Computed values

TaNb4Si3 [I4/mcm], (100) surface, 10.0 Å film | DFT-r2SCAN | γ_surf: 2.66 J/m^2
tetragonal SrRh₂Sn₂(1 0 0) [I4/mmm], slab thickness = 4.4 Å | DFT-r2SCAN | theoretical bandgap: 0.00 eV
stannite-type copper zinc tin sulphide, substitutional Rh on the Sn site, 1-in-5 replacement | r2SCAN+rVV10 | ΔE_sub: 1.44 eV
tetragonal TaIrCoAl [P4mm], substitutional Hf on the Ta site, 1-in-8 replacement | optB88-vdW (remark: doubtful: it includes the strain energy of another functional's geometry) | ΔE_sub: -0.32 eV
orthorhombic Sc₂TiRu₃Si₃ [Amm2] | HSE12 | theoretical bandgap: 0.00 eV
La3BiO6 [R-3], Pr substituting for La, 1 in 12 | DFT-HSE06 | total spin moment ms of the cell: 2 μB | largest local spin magnetic moment μ_spin: 1.892 μB
orthorhombic MgVO₃(0 1 0) [Cmcm], slab thickness = 20.3 Å | r2SCAN+rVV10 | largest local spin magnetic moment μ_spin: 0.800 μB
hexagonal LuTeH [P-6m2] | DSH | theoretical bandgap: 2.22 eV
monoclinic CrRh₂Te₄ [C2/m] | DFT-HSE06 | theoretical bandgap: 0.00 eV
hexagonal CaRh₆Ge₃Sb [P-6m2], substitutional In on the Ge site, 1-in-9 replacement | r2SCAN+rVV10+SOC | electronic density of states near the Fermi level (within about 0.4 eV): 0.401 states/eV per atom
hexagonal BaCaGa₂Si₂ [P6₃/mmc], neutral Si antisite on the Ga site, 36-atom simulation cell, with respect to the elemental phases | DFT-PBEsol | E_form: 0.25 eV
tetragonal ScZr₉In₂ [P4/mmm], neutral Zr vacancy (site 3 of 4), 24-atom simulation cell, with respect to the elemental phases | MS0 (remark: doubtful: it includes the strain energy of another functional's geometry) | E_form: 1.94 eV